Computed values

At the LAK on r2SCAN geometries level, an O atom (bonded to 1 In, 1 Ga and 1 Zn; 2.80 Å from the defect) at an O vacancy holding one H (charge -1; as H on metal; the missing O was bonded to 3 In and 1 Zn; nearest metals Zn at 1.5 Å, Zn at 1.7 Å, Zn at 1.8 Å, Zn at 2.4 Å and Zn at 3.2 Å) in amorphous InGaZnO4 (remark: such values missed their lab check; a learned potential made the glass; metals trap two of the electrons, and in HSE06 such forms are almost never as stable as charge +1; includes a lasting rearrangement of the glass) shows a quadrupole coupling C_Q of ¹⁷O of 4.02 MHz.
According to r²SCAN, an O atom (bonded to 1 In, 2 Ga and 1 Zn at 1.89 to 2.30 Å) in amorphous In-Ga-Zn oxide (In:Ga:Zn = 1:3:2) (defect-free, quenched sample 7) (remark: such values missed their lab check; a learned potential made the glass; the sign means little, as η is near 1) has a quadrupole coupling C_Q of ¹⁷O of -1.69 MHz and a field-gradient asymmetry η of 0.96.
According to HSE06 on r2SCAN geometries, an O atom (bonded to 3 In; 3.33 Å from the defect) at an O vacancy (charge +2; the missing O was bonded to 2 In and 1 Zn; nearest metals In at 2.5 Å, In at 2.5 Å, Zn at 2.6 Å, Ga at 2.7 Å and Ga at 3.4 Å) in amorphous phase of In-Ga-Zn-O with 2:1:1 cation stoichiometry (remark: such values missed their lab check; a learned potential made the glass) has a quadrupole coupling C_Q of ¹⁷O of 6.03 MHz.
At the HSE06 on r2SCAN geometries level, an O atom (bonded to 2 Ga and 1 Zn; 3.11 Å from the defect) at an O vacancy holding one H (charge -1; as H on metal; the missing O was bonded to 2 Ga and 1 Zn; nearest metals Ga at 1.8 Å, Zn at 2.0 Å, Ga at 2.4 Å, Zn at 2.5 Å and Zn at 3.1 Å) in amorphous In-Ga-Zn oxide (In:Ga:Zn = 1:3:6) (remark: such values missed their lab check; a learned potential made the glass; it may ionize in a larger cell; metals trap two of the electrons, and in HSE06 such forms are almost never as stable as charge +1) shows a quadrupole coupling C_Q of ¹⁷O of 5.29 MHz.